Calculated properties

B on Mg's site in MgO [Fm-3m] (charge -1, B relaxed off the site, no free-carrier scattering, 1e20 defects/cm³) was studied in HSE06 (partly with r²SCAN force constants) + T-matrix and Boltzmann transport (remark: the same calculation in r2SCAN missed its lab check on dopants that give free carriers; the defect's scattering is probably a little low), where its LTC at 300 K with a 20 nm boundary MFP equals 15.2 W/m-K, its LTC at 300 K with a 100 nm boundary MFP equals 22.3 W/m-K and its LTC at 300 K with a 1000 nm boundary MFP equals 29.4 W/m-K.

The F interstitial in OZn (charge -1, no free-carrier scattering, 1e20 defects/cm³) was studied in HSE06 (partly with r²SCAN force constants) + T-matrix and Boltzmann transport (remark: the same calculation in r2SCAN missed its lab check on dopants that give free carriers; the defect's scattering is probably a little low), where its 300 K lattice thermal conductivity k_⊥c equals 41.9 W/m-K and its c-axis lattice thermal conductivity κ_L at 300 K equals 43.3 W/m-K.

Within HSE06 (partly with r²SCAN force constants) + T-matrix and Boltzmann transport, Na on Si's site in 4H-SiC [P63mc] (4H polytype, quasi-cubic (k) Si site, neutral, 3 unpaired electrons, averaged over directions) (remark: the same calculation in r2SCAN missed its lab check; leaves out scattering by the defect's spin or reorientation; the change in the bonds probably reaches beyond the atoms calculated; from a small supercell, whose images affect the defect strongly) is found to have a κ_L at 300 K with 1 × 10¹⁷ defects/cm³ of 469 W/m-K, a phonon heat conductivity for 1 × 10¹⁸ defects per cubic centimetre at 300 K of 447 W/m-K, a κ_L at 300 K with 1 × 10¹⁹ defects/cm³ of 352 W/m-K and a k_ph (300 K, defect conc. 1e20 cm⁻³) of 184 W/m-K.

A substitutional Pt atom in C [Fd3̄m] (charge -1, 3 unpaired electrons, no free-carrier scattering) was studied in HSE06 (partly with r²SCAN force constants) + T-matrix and Boltzmann transport (remark: the same calculation in r2SCAN missed its lab check on dopants that give free carriers; leaves out scattering by the defect's spin or reorientation; rough, as it's largely extrapolated to long waves; from a small supercell, whose images affect the defect strongly), where its 300 K lattice thermal conductivity at a defect density of 1E21 cm-3 equals 91.4 W/m-K.

A Be atom occupying a Ga lattice site in GaN (charge -1, no free-carrier scattering, 1e20 defects/cm³, averaged over directions) was studied in r²SCAN + T-matrix and Boltzmann transport (remark: this method missed its lab check on dopants that give free carriers), where its phonon thermal conductivity at 300 K with the defect's mass mismatch but unchanged force constants equals 164 W/m-K.

Fe on Ga's site in alpha-Ga2O3 [R-3c] (neutral, 5 unpaired electrons, averaged over directions) was studied in HSE06 (partly with r²SCAN force constants) + T-matrix and Boltzmann transport (remark: the same calculation in r2SCAN missed its lab check; leaves out scattering by the defect's spin or reorientation), where its κ_L at 300 K with 1 × 10¹⁷ defects/cm³ equals 14.7 W/m-K, its phonon heat conductivity for 1 × 10¹⁸ defects per cubic centimetre at 300 K equals 14.7 W/m-K, its κ_L at 300 K with 1 × 10¹⁹ defects/cm³ equals 14.7 W/m-K, its k_ph (300 K, defect conc. 1e20 cm⁻³) equals 14.6 W/m-K and its 300 K lattice thermal conductivity at a defect density of 1E21 cm-3 equals 14.0 W/m-K.

Within HSE06 (partly with r²SCAN force constants) + T-matrix and Boltzmann transport, Be on Si's site in beta-Si3N4 [P63/m] (charge -2, no free-carrier scattering, 1e20 defects/cm³) (remark: the same calculation in r2SCAN missed its lab check on dopants that give free carriers; the defect's scattering is probably a little low; the change in the bonds probably reaches beyond the atoms calculated; this method makes the pure crystal's conductivity far too high) is found to have a 300 K lattice thermal conductivity k_⊥c of 117 W/m-K and a c-axis lattice thermal conductivity κ_L at 300 K of 246 W/m-K.

Within r²SCAN + T-matrix and Boltzmann transport, the Ta interstitial in AlN (charge +5, no free-carrier scattering, 1e20 defects/cm³, averaged over directions) (remark: this method missed its lab check on dopants that give free carriers; the defect's scattering is probably a little low) is found to have a LTC at 300 K with a 20 nm boundary MFP of 19.8 W/m-K, a LTC at 300 K with a 100 nm boundary MFP of 32.6 W/m-K and a LTC at 300 K with a 1000 nm boundary MFP of 45.4 W/m-K.